DFT results

formula & system & theory & remark & transition-state energy relative to the adsorbed reactant [eV] \\
\hline
elementary step SiHCl3* → SiHCl2* + Cl* on tetragonal MoSi2(112) (Si termination) with PF3 pre-adsorbed at 4.0 per nm² & surface cell area 1.24 nm² & rev-vdW-DF2 & this method missed its lab check on clean surfaces' barriers; an adsorbed state may be short-lived; the layer has a lower arrangement that the search missed; the search may have missed a lower arrangement of the layer; only an estimate, as no saddle converged & 0.69 \\
breakdown of Si(CH3)3 already adsorbed on platinum (111) into Si(CH3)2* and CH3* & - & rev-vdW-DF2 & this method missed its lab check & 0.41 \\
the reaction SiF* → F* + Si* on Si-terminated tetragonal WSi2(112) precovered with 12.1 O per nm² & 1.24 nm² cell & rev-vdW-DF2 & this method missed its lab check on clean surfaces' barriers; the surface itself rearranges; the layer rearranges into a higher form than its reference, and a lower one may exist; an adsorbed state may be short-lived; may include a further rebuilding of the surface & 0.51 \\
HfSi(210) surface reaction SiBrI* → SiI* + Br* (Si-terminated slab, cell edges b < c < a) & - & rev-vdW-DF2 & this method missed its lab check & 0.11 \\